Formula  Symmetry  Method  Result
orthorhombic Fe$_3$HfO$_8$  Immm, No. 71  r²SCAN  calculated smallest direct gap 0.43 eV; calculated band-gap energy (incl. SOC) 0.39 eV
tetragonal ordered Mg$_{0.2}$Cd$_{0.8}$Te  I$\bar{4}$m2, No. 119  r²SCAN  high-frequency dielectric constant ε$_∞$ (r2SCAN) 6.86